Simulation summary

Q: What does r²SCAN give for ScB$_3$C$_3$ (space group P$\bar{6}$2m, No. 189)?
A: The crystallographic density D$_x$ is 2.62 g/cm³, the energy relative to competing phases is 48 meV atom⁻¹ and the energy of cohesion is 6.85 eV/atom.

Task: estimate the r2SCAN+rVV10 result for ordered Mg$_{0.375}$Cd$_{0.625}$Se$_2$ (space group P1, No. 1).
Answer: crystallographic density D$_x$ 5.57 g/cm³, energy relative to competing phases 12 meV atom⁻¹ and energy of cohesion 2.97 eV/atom

Task: estimate the r²SCAN result for ScHfCu (space group I4mm, No. 107).
Answer: crystallographic density D$_x$ 8.37 g/cm³, energy relative to competing phases 102 meV atom⁻¹, energy of cohesion 4.84 eV/atom and electronic density of states at the Fermi level N(E$_F$) 0.99 per eV per atom

Task: estimate the r²SCAN result for Bi$_4$Ni$_2$O$_9$ (space group P2$_1$/c, No. 14).
Answer: crystallographic density D$_x$ 9.39 g/cm³, energy relative to competing phases 72 meV atom⁻¹ and energy of cohesion 4.07 eV/atom